First-principles data

MoSi₂(110) surface step SiFN(CH₃)₂(a) → SiN(CH₃)₂(a) + F(a) (tetragonal phase, Mo/Si-terminated); rev-vdW-DF2 (remark: not checked against measurements); reaction energy (each species adsorbed separately) 0.54 eV
Cd–Te oxidation by H₂O₂(aq) in CdTe modeled as the Cd(OH)(H₂O)₂-TeH cluster, stepwise oxidative pathway, 1 M etchant, 3 added explicit waters; PBE0-D3(BJ)/SMD//B3LYP-D4 (remark: this method missed its lab check; the change with temperature is unreliable; B3LYP-D4 and ωB97M-V disagree, so the saddle may be misplaced; the metal has fewer neighbors than in many solids, so may react far more easily than its film; the metal may hold too few waters; ωB97M-V's barriers on metals are below measured ones); log10 of the Eyring rate per bond in s⁻¹ (80 °C, 1 mol/L of etchant) 0.7
amorphous InGaZnO_x (In/Ga/Zn molar ratio 3/1/2), O atom (bonded to 1 In, 1 Ga and 1 Zn; 3.28 Å from the defect) at interstitial H (charge -1; as H on metal; nearest metals Zn at 1.6 Å, Zn at 1.8 Å, Zn at 3.0 Å, Zn at 3.6 Å and Ga at 3.7 Å); r2SCAN meta-GGA (remark: not checked against measurements; a learned potential made the glass; usually not the lowest form at this charge; includes a lasting rearrangement of the glass; without the cell's charged background, about 0.2 eV higher per unit of positive charge; with the core hole its sign may differ); initial-state O 1s binding-energy shift (relative to its element's mean in the defect-free film) 0.11 eV; initial-state O 1s binding-energy shift (relative to the same atom without the defect) -0.03 eV
amorphous InGaZnO_x (In/Ga/Zn molar ratio 1/3/6), Zn atom (bonded to 4 O; 3.24 Å from the defect) at an O vacancy (charge 0; the missing O was bonded to 3 In and 1 Zn; nearest metals In at 2.0 Å, Zn at 2.4 Å, In at 2.5 Å, In at 2.5 Å and In at 3.0 Å); HSE06 on r²SCAN geometries (remark: such values missed their lab check; a learned potential made the glass; it may ionize in a larger cell); quadrupole coupling C_Q of ⁶⁷Zn 20.8 MHz
gaseous S(OH)(OiPr), name: hydroxo(isopropoxo)sulfur; G0W0@ωB97X-D3(BJ)//ωB97X-D3(BJ); binding energy of occupied level 7 (counted from the highest, with levels of like energy grouped) 14.1 eV; binding energy of occupied level 8 (counted from the highest, with levels of like energy grouped) 14.3 eV; binding energy of occupied level 9 (counted from the highest, with levels of like energy grouped) 14.5 eV; binding energy of occupied level 10 (counted from the highest, with levels of like energy grouped) 15.6 eV; binding energy of occupied level 11 (counted from the highest, with levels of like energy grouped) 15.8 eV; binding energy of occupied level 12 (counted from the highest, with levels of like energy grouped) 16.4 eV
clean Rh(111), Ti atom (bonded to 4 I, and to 4 Rh of the surface) of intact adsorbed TiI4, adsorbate coverage of 1.01 per nm²; r²SCAN ΔSCF on r²SCAN+rVV10 geometries (remark: its lab check passed, but had no case like this; partly dissociated, with a bond stretched by over 18%; its calibration, in a metal, may not carry over; at best metastable, as a reacted form is lower; less sure for a transition metal in a compound); core-level Ti 2p3/2 binding energy (from the Fermi level, calibrated to one measured line) 454.48 eV
the reaction Ni(tmeda)Cl2* + Al(C2H5)2* → Ni(tmeda)Cl* + Al(C2H5)2Cl* on Al-terminated Ni2Al3(10-11), tmeda: tetramethylethylenediamine; optB88-vdW//rev-vdW-DF2 (remark: this method puts whole depositions too far uphill); reaction energy (each species adsorbed separately) -0.54 eV
a single Al adatom on monolayer 1T-PtS2; rev-vdW-DF2 (remark: the same calculation in r2SCAN+rVV10 missed its lab check on barriers; the adatom is metastable, as it's lower once it enters or rearranges the surface; it may sink or react before it hops; the program warned about an electronic state); hopping diffusion barrier in the easiest direction 0.320 eV
interstitial H near the interface of Si4O5N2 on Si(001), 1.3 Å into the Si from interface 1, bonded to 1 N at charge +1, bonded to 1 Si at charge -1, Fermi level at the VBM of Si, against H2 molecules; r2SCAN meta-GGA (remark: one site in one model; not checked against measurements); formation energy (charge -1) 1.50 eV
single Sb-for-Si substitution 0.4 Å under the terminating Sc plane of ScSi(010), unit-cell axes c < a < b, Sb not retained on the lattice site; BEEF-vdW on rescaled rev-vdW-DF2 geometries (remark: the same calculation in rev-vdW-DF2 missed its lab check on pure metals; run without spin, though it may be magnetic; reference state: run without spin, though it may be magnetic); segregation energy (from the like site 5.4 Å deep, negative if this site is favored) -0.92 eV
outward diffusion of N at the stepped Ir(211) surface, the most weakly bound atom of an adsorbed layer of 9.6 N atoms/nm² (7 per cell), with the others left on the surface, from its most stable site 2.15 to 4.3 Å deep to that up to 2.15 Å deep; rev-vdW-DF2 (remark: not checked against measurements); overall barrier (without zero-point energy) 1.45 eV; zero-point correction to the barrier -0.05 eV; rate prefactor (300 °C) 1.1e+13 s⁻¹
zinc-blende Si₀.₅Ge₀.₅, Si-site Cd, an ordered alloy, charge 0, spin 1, about C3v symmetry, nucleus: Ge with 3 Si at 2.37 Å and 1 Cd at 2.50 Å, 4.21 Å from the atom with the most spin; DD-PBE0 on HSE06 geometries (remark: the ground state is unsure; probably depends on the cell's size; rough, as it's sensitive to the k-mesh; the isotropic part lacks core polarization); isotropic ⁷³Ge hyperfine coupling a 3.46 MHz; axial ⁷³Ge hyperfine coupling b (A∥ = a + 2b) 0.34 MHz
gaseous LaH(OiPr)2, name: hydridodiisopropoxolanthanum; binary-encounter-Bethe (BEB) theory on G0W0 levels//ωB97X-D3(BJ) (remark: not checked against measurements); total electron-impact ionization cross section at 70 eV 28.4 Å²; total electron-impact ionization cross section at 100 eV 27.6 Å²; total electron-impact ionization cross section at 200 eV 21.8 Å²; total electron-impact ionization cross section at 500 eV 12.8 Å²; total electron-impact ionization cross section at 1000 eV 7.74 Å²
Si(100)-(2×1), with one H on each dimer atom, band of the bend of CH bonded to two C and Hf (mixed with the C-C stretch of CH bonded to two C and Hf; the 4th highest in wavenumber of 6 such; 2 modes per cell) at the reacting site after the step Si-H* + Hf(MeCp)2Me(OMe) → Si-Hf(MeCp)2(OMe)* + CH4, 1.2 nm² cell; r²SCAN+rVV10 (remark: not checked against measurements; the product may have lower forms); infrared intensity (per cell, field normal to the surface) 1.2 km/mol
an O vacancy near the interface of SiO2 on the polar faces of Al0.25Ga0.75N, 4.7 Å into the amorphous SiO2 from interface 2, the N face, (000-1), of Al0.25Ga0.75N against SiO2, at a site bonded to 2 Si; TASK (remark: one site in one model; its rebonding leaves an atom further out short of a bond; the same calculation in HSE06 missed its lab check); effective correlation energy U (charge +1) -1.23 eV
a-Ga-Zn-O (cation ratio Ga:Zn = 5:1), Ga atom (with a share of the trapped electrons; neighbours O at 1.86, 1.91 and 1.93 Å; nearest metal Ga at 2.54 Å; 3.04 Å from the defect) at interstitial H (charge -1; as a hydroxyl; nearest metals Ga at 2.3 Å, Ga at 2.3 Å, Zn at 3.0 Å, Ga at 3.0 Å and Ga at 3.1 Å); HSE06 on r²SCAN geometries (remark: such values missed their lab check; a learned potential made the glass; the structure isn't a minimum in HSE06; metals trap two of the electrons); quadrupole coupling C_Q of ⁷¹Ga -18.7 MHz; field-gradient asymmetry η 0.42
clean monoclinic HfO₂(001) slab, surface Hf atom (bonded to 6 O, and to O of the adsorbate; 1.2 Å below the adsorbate-free surface's top heavy atom) beside intact adsorbed CoCp(CO)2, adsorbate coverage of 0.95 per nm²; PBEsol ΔSCF on r²SCAN+rVV10 geometries (remark: its lab check passed, but had no case like this; the surface is metastable, as it has a lower form; its calibration, in a metal, may not carry over; a bond of the surface opens; less sure, as electrons probably drifted into a level that the hole pulls down; less sure for a transition metal in a compound); core-level Hf 4f7/2 binding energy (from the vacuum level of the adsorbate-free surface, calibrated to one measured line) 21.66 eV
AlN(0001), with three F for every four top Al atoms, after replacing 6.0 N per nm² by 3 F each, removal of one surface atom as AlF3(g), 1.00 nm² slab cell; RPBE//r²SCAN+rVV10 (remark: not checked against measurements; a rebuilt layer, which a real surface needn't reach; an upper bound; the polar slab has an unscreened field); removal energy (at the easiest site found, with any ligands taken from the surface) 1.02 eV
P-substituted Si dangling-bond site (two Si and one O back-bonds) near the HfSiO₄/Si(001) interface, distance from interface 1 0.7 Å, within Si, upper (001) face adjoining HfSiO₄; HSE06 hybrid DFT (remark: one site in one model); net spin moment (charge state 0) 0.00 μB; length of the P atom's shortest bond, to O (charge state 0) 1.663 Å; intrinsic atomic orbital (IAO) charge of the P atom (charge state 0) 0.30 e
reaction Ru(PhEt)(chd)* → Ru(chd)* + PhEt* on Ru(10-15) precovered with 5.9 NH per nm², 1.69 nm² cell, PhEt: ethylbenzene, chd: 1,3-cyclohexadiene; optB88-vdW//rev-vdW-DF2 (remark: the same calculation in rev-vdW-DF2 missed its lab check on clean surfaces' barriers; a bond is so stretched that an adsorbate may be little more than its pieces; the layer rearranges into a higher form than its reference, and a lower one may exist; an adsorbate's ring lies on the surface, and has nearly left its metal; it may split as it lands; the search may have missed a lower arrangement of the layer); activation barrier from the adsorbed reactant 0.37 eV
a-Ga-Zn-O (cation ratio Ga:Zn = 1:2), O atom (bonded to 3 Zn; 3.89 Å from the defect) at interstitial H (charge -1; as H on metal; nearest metals Zn at 1.6 Å, Zn at 1.7 Å, Zn at 2.9 Å, Zn at 3.1 Å and Ga at 3.2 Å); HSE06 on r²SCAN geometries (remark: such values missed their lab check; a learned potential made the glass; usually not the lowest form at this charge); quadrupole coupling C_Q of ¹⁷O 5.04 MHz
ligand-exchange pathway from MoOF₄ + SiCl₄ to MoOClF₃ + SiCl₃F in the gas phase; ωB97M-V//ωB97X-D3(BJ) (remark: not checked against measurements; part of the path wasn't followed, so the barrier may be higher); transition-state enthalpy at 298 K (relative to the separated reactants, singlet path) 69.5 kJ/mol
rearranged form of α-cristobalite SiO2(101) with NH2, recoil ejection of Si(NH2) from the surface, single trajectory, recoil energy 25.7 eV, whole Si(NH₂) group kicked along the outward surface normal, 3 Si–O bonds to the surface, group's Si atom 2.35 Å below the topmost atom, 1.63 nm² cell, 0 K; r²SCAN molecular dynamics; greatest force pulling the Si(NH2) back 12.17 eV/Å; rise of the Si(NH2) at the greatest force 1.02 Å; angle of its flight from the normal (as the Si(NH2) comes clear) 26 degrees; kinetic energy of its lateral motion (as the Si(NH2) comes clear) 0.84 eV; kinetic energy of its rotation and vibration (as the Si(NH2) comes clear) 1.29 eV; kinetic energy of the slab (as the Si(NH2) comes clear) 1.42 eV
In vacancy near where Al₂O₃ meets the cation-terminated (001) face of In₀.₅Ga₀.₅As, 6.4 Å into the In0.5Ga0.5As from interface 2, the lower cation-terminated (001) face of In0.5Ga0.5As against Al2O3, at a site bonded to 4 As; HSE06 hybrid DFT (remark: one site in one model; the defect moves or rebonds away from this site; this method missed its lab check); effective correlation energy U (charge +2) -0.93 eV; effective correlation energy U (charge +1) 0.99 eV; effective correlation energy U (charge 0) -0.40 eV; effective correlation energy U (charge -1) 0.06 eV
reaction TiF4* → TiF3* + F* on Al-terminated γ-TiAl(110) precovered with 6.6 C2H5 per nm², slab cell with a surface area of 1.37 nm²; rev-vdW-DF2 (remark: this method missed its lab check on clean surfaces' barriers; the surface itself rearranges; the layer rearranges into a higher form than its reference, and a lower one may exist; may include a further rebuilding of the surface); activation barrier from the adsorbed reactant 0.18 eV; energy of the transition state less that on the clean surface, both relative to the gas 1.50 eV
gas-phase dissociation YCp2(SiH3) → YCp(SiH3) + Cp; B2GP-PLYP-D3(BJ)//ωB97X-D3(BJ) (remark: not checked against measurements); bond dissociation energy at 0 K 4.91 eV
aqueous Al(OH)F(H₂O)-NHAl(OH)₂(H₂O) + HF reaction (Al–N cleavage, AlN cluster model), 3 added explicit waters, c(etchant) = 1 mol/L, via initial addition of the new group to the metal; PBE0-D3(BJ)/SMD//B3LYP-D4 (remark: this method missed its lab check; includes the metal's uptake of water; the metal may hold too few waters; forms with a further bridge, which can be much lower, were left out); Gibbs energy of the reactant complex relative to the separated reactants (25 °C) -24.3 kJ/mol; Gibbs energy of the first transition state relative to the separated reactants (Al-F forms, 25 °C) 15.6 kJ/mol; Gibbs energy of the intermediate relative to the separated reactants (with the bond whole and a new group other than water on the metal, 25 °C) -48.2 kJ/mol; Gibbs energy of the second transition state relative to the separated reactants (Al-N breaks, 25 °C) 6.4 kJ/mol; Gibbs energy of the product complex relative to the separated reactants (25 °C) -75.2 kJ/mol
third intermediate in the aqueous cleavage of the Si-N bond of SiF3-NHSiH3 (a cluster model of silicon nitride) by F⁻, 4 further explicit waters, etchant at 1 mol/L, associative path; at this point: adduct; ωB97M-V/SMD//B3LYP-D4; Si-N Wiberg bond order (bond to the leaving group) 0.41; intrinsic atomic orbital charge on the central Si 1.96 e; intrinsic atomic orbital charge on the leaving N -0.94 e; Si-O Wiberg bond order (new bond) 0.57
oxidative addition of Si₂H₆ at the Ir centre of Ir(Me-amd)(CO) in the gas phase to yield Ir(Me-amd)(SiH₃)₂(CO), Me-amd: N,N'-dimethylacetamidinate; PBE0-D3(BJ)//ωB97X-D3(BJ) (remark: the same calculation in ωB97M-V missed its lab check on transition metals' reaction enthalpies); reaction enthalpy at 298 K -286.7 kJ/mol
amorphous In-Ga oxide (In:Ga = 1:5), Ga atom (bonded to 4 O; 3.69 Å from the defect) at an O vacancy with two H 3.9 and 4.1 Å away (charge 0; as two H on metals; the missing O was bonded to 3 Ga; the metals nearest to the vacant site are Ga at 2.1 Å, Ga at 2.1 Å, Ga at 2.8 Å, Ga at 2.9 Å and Ga at 2.9 Å); LAK on r²SCAN geometries (remark: such values missed their lab check; a learned potential made the glass; includes a lasting rearrangement of the glass); quadrupole coupling C_Q of ⁷¹Ga 11.5 MHz
product complex of the gas-phase abstraction Cu(P(CH3)3)(acac) + O → Cu(P(CH2)(CH3)2)(acac) + OH, triplet; acac: acetylacetonate; ωB97X-D3(BJ); entropy at 298 K and 1 bar relative to the separated reactants -120.0 J/(mol K); Cu-O distance (additional bond between the two reactants) 1.86 Å; Cu-O Mayer bond order (additional bond between the two reactants) 0.87; total Hirshfeld charge on the first reactant's atoms 0.50 e; net spin population on the first reactant's atoms 1.85
F-terminated Ge(110) with one F per top-layer Ge atom, etch step F(g) → F (on the site's own Ge), with the surface's Ge-Ge (the named bond) parted (the first reaction of F• near the Ge-Ge chain bond of (*Ge)(*GeF)GeF2; once the site has reacted with 1 F2), 1.36 nm² slab cell; HSE06-D3(BJ)//r²SCAN+rVV10 (remark: not checked against measurements); reaction energy (from the separated reactants to the product) -3.04 eV